Crystal & Space group & System & Theory & Remark & Result & experimental value \\
\hline
ZrSnSe3 & P21/m & - & rev-vdW-DF2 & - & mass density 5.40 g cm⁻³ & - \\
BiHf$_{6}$N$_{2}$ & #162 & - & r²SCAN & the magnetic order is undecided & largest local moment 0.02 μ_B; saturation magnetic polarisation J$_{s}$ 0.02 T; modulus of the electron spin polarization P(E$_{F}$) 0.00 % & - \\
S$_{5}$Sc$_{4}$Se & #12 & (11$\bar{2}$) surface plane & r²SCAN & - & surface energy σ 0.49 J/m² & - \\
As$_{7}$MoRe$_{2}$ & #64 & - & r2SCAN+rVV10 & - & E$_{f}$ -0.22 eV atom⁻¹ & - \\
Pd4In3Ga & P31 & - & r²SCAN & - & E$_{f}$ -0.57 eV atom⁻¹ & - \\
MoZn$_{12}$ & #204 & - & r²SCAN & - & theoretical energy gap 0.00 eV & - \\
Al$_{2}$FeLi$_{3}$O$_{6}$ & #122 & compare: mixture & BEEF-vdW & - & formation energy calculated with the BEEF-vdW functional -2.385 eV atom⁻¹; Bayesian error estimate for the energy of formation (BEEF-vdW) 0.300 eV atom⁻¹; ensemble spread of the energy of decomposition into competing phases 35 meV/atom; fraction of ensemble samples in which its formation from the competing phases is energetically favourable 61 % & - \\
bismuth sesquioxide & #56 & - & HSE & - & theoretical direct gap E$_{g}$^dir 3.19 eV; theoretical band gap with SOC 3.11 eV; mass density 8.06 g cm⁻³; E$_{compound}$ − E$_{competing}$ phases -47 meV/atom & Bi2O3 (P21/c): band gap 2.8 eV (approximate); Bi2O3 (α, P21/c): density 9.4 g/cm³ (X-ray density); Bi2O3 (β, tetragonal, P-421c): band gap 2.58 eV \\
NaBiS2 & C2/c & (22-3) surface & r²SCAN & - & surface energy σ 0.31 J/m² & - \\
Cu$_{3}$I$_{6}$Y & #163 & - & r2SCAN+U, at the ground state's structure & - & Ce(III) 5d level depth below E$_{C}$ (est.) 0.55 eV & - \\
BiScO3 & Pnma & - & r²SCAN & - & theoretical energy gap 2.61 eV & - \\
Ba2Ta7O9S & I4mm & - & r²SCAN & - & E$_{f}$ -2.46 eV atom⁻¹ & - \\